First-principles data

Calculations on Al3InP3Sb (Pmm2) with PBEsol yield an average volume per atom of 23.6 A^3/atom.